Calculated properties

[r2SCAN] SrTiO3 (I4cm): mass density = 5.10 g cm⁻³, E_compound − E_competing phases = -47 meV per atom, cohesion energy = 6.45 eV per atom; vs measured: SrTiO3 (isometric, Pm-3m): density 5.13 g/cm³ (single crystal)
[PBE] CrAsTe (P213): mass density = 6.52 g cm⁻³, E_compound − E_competing phases = 22 meV per atom, cohesion energy = 3.31 eV per atom